First-principles data

crystal, space group, system, theory, result
AcC₂, I4/mmm, -, "r2SCAN, quasi-harmonic to first order", mean linear thermal expansion at 300 K by r2SCAN 9.5 10⁻⁶/K; mean linear thermal expansion from 300 to 1000 K by r2SCAN 10.3 10⁻⁶/K; mean Grüneisen parameter at 300 K by r2SCAN 1.38; thermal pressure coefficient at 300 K by r2SCAN 2.39 MPa/K
BeAl2SiN4, Pc, -, DD-RSH-CAM, computed excess of the least direct gap over the band gap by DD-RSH-CAM 0.00 eV
Ge₃Se₂S, C2/m, -, G₀W₀@HSE06 with spin-orbit coupling, inversion energy by G0W0 (negative if inverted) 0.14 eV; margin of the class by G0W0 0.14 eV
chalcopyrite BeSiN2, I-42d, "temperature: 300, mass of: Be, mass: 28.1", "Boltzmann equation in r2SCAN, with Be's mass set to 28.1", "share of the lattice thermal conductivity that is tunnelling between modes at 300 K by the Boltzmann equation in r2SCAN, with one element's mass changed 0.44 %; share of the heat-carrying phonons' scattering that is by four-phonon collisions at 300 K by the Boltzmann equation in r2SCAN, with one element's mass changed 2.0 %; free path beyond which half of the heat is carried at 300 K by the Boltzmann equation in r2SCAN, with one element's mass changed 147.7 nm; lattice thermal conductivity along a at 300 K by the Boltzmann equation in r2SCAN, with one element's mass changed 93.89 W/(m K); lattice thermal conductivity along b at 300 K by the Boltzmann equation in r2SCAN, with one element's mass changed 93.89 W/(m K); lattice thermal conductivity along c at 300 K by the Boltzmann equation in r2SCAN, with one element's mass changed 111.63 W/(m K)"
Ga2Al3O8, C2/m, (100) surface, DFT-r2SCAN, work function 6.89 eV
SnInCa, P6₃mc, -, DFT-r2SCAN, bulk modulus 41 GPa
Tm₆HoS₈, Fm3̄m, -, "r2SCAN, quasi-harmonic to first order", mean linear thermal expansion at 300 K by r2SCAN 10.2 10⁻⁶/K; mean linear thermal expansion from 300 to 1000 K by r2SCAN 10.8 10⁻⁶/K; mean Grüneisen parameter at 300 K by r2SCAN 1.55; thermal pressure coefficient at 300 K by r2SCAN 2.82 MPa/K
NbB₄, P6₃/mmc, -, DFT-PBEsol, energy of formation -0.25 eV/atom
AsTeBr, R3m, -, HSE06+D3, net moment 0.00 μB/atom
CdGeN₂, Pna2₁, -, r2SCANh, computed band gap 2.18 eV
wurtsalt ZrZnN₂, -, temperature: 300, DFT-r2SCAN, lattice thermal conductivity along c at 300 K by the Boltzmann equation in r2SCAN 7.12 W/(m K)
Co₂Si₃P, P4̄m2, spin-orbit: if heavy, "phonons alone in r2SCAN, at 300 K", "phonon-limited resistivity at 300 K 14.26 μΩ cm; mean free path of electrons at 300 K in r2SCAN, with any correction for spin-orbit coupling 10.5 nm"